| crystal | space group | functional | mean electron mass [electron masses] |
|---|---|---|---|
| triclinic ScZn2SbS3O3 | P1, No. 1 | r2SCAN+rVV10 | 1.03 |